Computed values

According to DFT-r2SCAN, scheelite-type ThGeO$_{4}$ has a D$_{calc}$ of 7.99 g/cc, an energy relative to competing phases of -8 meV per atom and a crystal binding energy relative to isolated atoms of 6.54 eV atom⁻¹. Experimentally, it has a density of 8.05 g/cm³ (scheelite (α), X-ray density).

At the DFT-r2SCAN level, Cu$_{9}$Si (Cmmm, #65) shows an enthalpy of formation of 0.0 eV atom⁻¹.

At the DFT-r2SCAN level, Rb$_{2}$Se$_{2}$ (P-62m, #189) shows a bulk elastic modulus of 15 GPa.

At the DFT-r2SCAN level, chalcopyrite-type NaPN$_{2}$ shows a modulus of elasticity in shear of 93 GPa and a Young's modulus (Y) of 229 GPa.

At the DFT-HSE06 level, Ti$_{3}$GeO$_{8}$ (C222, #21) shows a computed direct band gap of 3.97 eV.

At the rev-vdW-DF2 level, Pt$_{11}$SeS$_{24}$ (R-3, #148) (without spin polarization) shows an enthalpy of formation of -0.4 eV atom⁻¹.

According to DFT-r2SCAN, Ho$_{6}$TlGa$_{2}$ (Immm, #71) has an enthalpy of formation of -0.5 eV atom⁻¹.

At the r2SCAN+rVV10 level, RbCd(NO$_{3}$)Cl$_{2}$ (P6$_{3}$/mmc, #194) shows an enthalpy of formation of -1.2 eV atom⁻¹.

At the r2SCAN+rVV10 level, Sr2Pt2Si (C2/c) shows a modulus of elasticity in shear of 36 GPa and a Young's modulus (Y) of 94 GPa.

At the r2SCAN+rVV10 level, Ba$_{2}$CaBi$_{2}$ (Cmc2$_{1}$, #36) shows a D$_{calc}$ of 5.61 g/cc, an energy relative to competing phases of 1 meV per atom and a crystal binding energy relative to isolated atoms of 3.51 eV atom⁻¹.

At the DFT-r2SCAN level, a (110)-oriented TaW surface (Fd-3m, #227) shows an E$_{ads}$ of H$_{2}$O (r2SCAN) of -0.78 eV, an E$_{ads}$ of NH$_{3}$ (r2SCAN) of -1.12 eV and a H$_{2}$O adsorption energy minus NH$_{3}$ adsorption energy with the r2SCAN meta-GGA functional of 0.345 eV.

At the DFT-r2SCAN level, CuBC$_{4}$N$_{4}$ (P-43m, #215) shows an enthalpy of formation of 0.2 eV atom⁻¹.

According to r2SCAN+rVV10, InGeSb (P-3m1, #164) has a D$_{calc}$ of 5.56 g/cc, an energy relative to competing phases of 146 meV per atom, a crystal binding energy relative to isolated atoms of 3.16 eV atom⁻¹ and a D(E$_{F}$) of 0.11 per eV per atom.

According to r2SCAN+rVV10, ordered AlSb$_{0.125}$As$_{0.875}$ (F-43m, #216) has a bulk elastic modulus of 74 GPa.

At the DFT-HSE06 level, ordered Sn$_{0.75}$Ge$_{0.25}$O$_{2}$ (Immm, #71) shows a computed direct band gap of 2.97 eV, a computed energy gap including spin-orbit interaction of 2.97 eV, a D$_{calc}$ of 6.80 g/cc and an energy relative to competing phases of 35 meV per atom.

According to DD-RSH-CAM, Nb$_{3}$Sb$_{5}$O$_{15}$ (Pnc2, #30) has a computed band gap energy E$_{g}$ from DD-RSH-CAM of 3.39 eV.